{"compound": "monoclinic HfO₂", "system": "Ta(Hf)–In(Hf) pair, charge -1, spin 1/2, about C1 symmetry, nucleus: Hf with 7 O at 2.04 to 2.24 Å, 3.41 Å from the atom with the most spin", "method": "DD-PBE0 on HSE06 geometries", "∫(ρ↑ − ρ↓) dV over the atom's Voronoi cell [electrons]": 0.009}
{"compound": "diamond cubic Si", "space_group": "Fd-3m", "system": "In on Si's site next to Pt on Si's site, charge 0, spin 1/2, about Cs symmetry, nucleus: Si with 1 Pt at 2.34 Å and 3 Si at 2.34 to 2.35 Å, with the most spin", "method": "PBEsol on HSE06 geometries", "∫(ρ↑ − ρ↓) dV over the atom's Voronoi cell [electrons]": 0.156}
{"compound": "4H-SiC", "system": "v(Si)–S(C) pair, 4H polytype, charge -1, spin 1/2, on the hexagonal site of C and the quasi-cubic site of Si, about C1 symmetry, nucleus: Si with 4 C at 1.85 to 1.89 Å, 1.85 Å from the atom with the most spin", "method": "PBEsol on HSE06 geometries", "∫(ρ↑ − ρ↓) dV over the atom's Voronoi cell [electrons]": 0.018}